DFT results

DFT (r2SCAN) run on h-BN (P6_3/mmc), substitutional carbon on the nitrogen site (C(N)), total magnetization (μB): 1 for q = 0, 0 for q = -1 (remark: such values missed their lab check) finished: PL FWHM (0 K, electron capture, initial charge 0) = 0.55 eV, free-to-bound emission linewidth at 0 K (hole capture in charge state -1) = 0.54 eV
DD-r²SCAN run on diamond cubic Si, substitutional cadmium atom (Cd(Si)), total magnetization (μB): 2 for q = 0, 1 for q = -1 (remark: the spin is unsure; such values missed their lab check) finished: free-to-bound emission linewidth at 0 K (hole capture in charge state -1) = 0.09 eV